GeGaSbSe (P3m1), sheet, 1 layer
functional: MS1
hole effective mass mh* harmonically averaged over directions: 0.128 m_e

Mo₂S₃Te (C2/m, #12), free-standing 2D crystal, 1L nanosheet
functional: r2SCAN+D3(BJ)-ATM
hole effective mass mh* harmonically averaged over directions: 3.436 m_e

As4SeS3Br4 (Cm)
functional: rVV10
hole effective mass mh* harmonically averaged over directions: 1.526 m_e

Ba2MgSeO6 (Fm-3m)
functional: DFT-HSE06
remark: doubtful
hole effective mass mh* harmonically averaged over directions: 1.436 m_e

In₂Ga₄Te₃Se₃ (Cm, #8)
functional: r2SCAN+D3(BJ)
hole effective mass mh* harmonically averaged over directions: 0.531 m_e

K₂NaLiPbO₄ (Cm, #8)
functional: vdW-DF-cx
remark: doubtful
hole effective mass mh* harmonically averaged over directions: 3.590 m_e

Sr₈Te₃SeH₈ (C2/m, #12)
functional: DFT-PBEsol
remark: doubtful: it relaxed to a cell whose proportions differ from the given one's by over 8%
hole effective mass mh* harmonically averaged over directions: 0.592 m_e
formation energy referenced to the I4/mmm phases of Sr₂TeH₂ and Sr₂SeH₂: 5.856 meV atom⁻¹

SrCa₈Bi₆ (R3̄, #148)
functional: vdW-DF3-opt1
hole effective mass mh* harmonically averaged over directions: 0.165 m_e

SnGe₂SiTe₂S₆ (P1, #1)
functional: DFT-PBEsol
remark: doubtful
hole effective mass mh* harmonically averaged over directions: 0.963 m_e

Bi₂Sb₂S₃Te₃ (Pm, #6), free-standing 2D crystal, 2-layer-thick film
functional: HSEsol+SOC
remark: doubtful: the gap is so narrow that the bands may be inverted
hole effective mass mh* harmonically averaged over directions: 0.801 m_e

Hf₃SiO₈ (Immm, #71)
functional: TASK
hole effective mass mh* harmonically averaged over directions: 1.685 m_e

Cs₂K₄IBr₅ (Cmmm, #65)
functional: r2SCAN+D4
remark: doubtful
hole effective mass mh* harmonically averaged over directions: 1.040 m_e

ZrSe₂ (R3̄m, #166), free-standing 2D crystal, 3-layer-thick film
functional: r2SCAN+D3(BJ)-ATM
hole effective mass mh* harmonically averaged over directions: 0.204 m_e

NaLiNb₂Se₄ (P3̄m1, #164)
functional: DFT-PBEsol
hole effective mass mh* harmonically averaged over directions: 0.707 m_e
isotropic shear modulus μ (Hill approximation): 46.96 GPa
Young's modulus (Voigt–Reuss–Hill average): 115.6 GPa
C11: 150.3 GPa
C12: 41.61 GPa

HfZr₄SSe₉ (Cm, #8)
functional: r2SCAN+D3(BJ)
hole effective mass mh* harmonically averaged over directions: 0.573 m_e
formation energy referenced to the Cm phases of Hf₅SSe₉ and Zr₅SSe₉: -0.826 meV atom⁻¹

KTlS (P2₁/m, #11)
functional: DFT-PBEsol
hole effective mass mh* harmonically averaged over directions: 0.875 m_e
isotropic shear modulus μ (Hill approximation): 9.67 GPa
Young's modulus (Voigt–Reuss–Hill average): 24.78 GPa
Poisson's ratio (Voigt–Reuss–Hill average): 0.282
longitudinal sound speed in the polycrystalline material: 2.526 km/s

Hf₂PtSe₄Te₂ (Cm, #8)
functional: SCAN
hole effective mass mh* harmonically averaged over directions: 0.249 m_e

Sn₄PtS₅Se₅ (Cm, #8), free-standing 2D crystal, 2-layer-thick film
functional: r2SCAN+D3(BJ)
hole effective mass mh* harmonically averaged over directions: 0.448 m_e

CdI2-type SiS₂ (P3̄m1, #164), free-standing 2D crystal, 2-layer-thick film
functional: DFT (LDA)
hole effective mass mh* harmonically averaged over directions: 0.328 m_e

Mg₂Ga₂S₂Se₃ (P3̄m1, #164), free-standing 2D crystal, 1L nanosheet
functional: rVV10
hole effective mass mh* harmonically averaged over directions: 0.353 m_e

GeSiS₃ (P2₁/c, #14)
functional: DFT (LDA)
hole effective mass mh* harmonically averaged over directions: 3.250 m_e

InGaSe2 (P3m1)
functional: r2SCAN+D3(BJ)
hole effective mass mh* harmonically averaged over directions: 0.248 m_e

BaAg₂SnTeS₂Se (P1, #1)
functional: DFT-r2SCAN
hole effective mass mh* harmonically averaged over directions: 0.415 m_e

Lu₈O₈H₅F₃ (R3m, #160)
functional: DFT-PBEsol
hole effective mass mh* harmonically averaged over directions: 2.184 m_e
isotropic shear modulus μ (Hill approximation): 62.02 GPa
Young's modulus (Voigt–Reuss–Hill average): 161.5 GPa
highest Γ-point phonon frequency of the simulation cell: 1092 cm^-1
formation energy referenced to the R3̄m phases of LuOF and LuOH: 12.31 meV atom⁻¹
Poisson's ratio (Voigt–Reuss–Hill average): 0.302

Ca₄AlGa₃As₄O₄ (Cm, #8)
functional: DFT-r2SCAN
hole effective mass mh* harmonically averaged over directions: 0.250 m_e
formation energy referenced to the P63mc phases of CaAlAsO and CaGaAsO: 0.859 meV atom⁻¹

Ge₃S₂I₂ (C2/m, #12)
functional: rVV10
hole effective mass mh* harmonically averaged over directions: 0.262 m_e

Cs₂N₃Cl (P4/mbm, #127)
functional: DFT-PBEsol
remark: doubtful
hole effective mass mh* harmonically averaged over directions: 2.640 m_e

Zn₅SSe₃Te (R3m, #160)
functional: r2SCAN+rVV10+SOC
hole effective mass mh* harmonically averaged over directions: 0.272 m_e

NaLiTe (P4/nmm)
functional: rMS-RPBEl
hole effective mass mh* harmonically averaged over directions: 0.537 m_e

NiC₄N₂H₈O₄ (C2/m, #12)
functional: HSEsol
hole effective mass mh* harmonically averaged over directions: 1.286 m_e
maximum atom-resolved spin moment: 1.726 μ_B

Sr2SnI6 (C2/m)
functional: rVV10
hole effective mass mh* harmonically averaged over directions: 0.934 m_e
isotropic shear modulus μ (Hill approximation): 6.43 GPa
Young's modulus (Voigt–Reuss–Hill average): 16.90 GPa
Poisson's ratio (Voigt–Reuss–Hill average): 0.314

Mg₂ZnCdTeSe₃ (Cm, #8)
functional: DFT-PBEsol
hole effective mass mh* harmonically averaged over directions: 0.393 m_e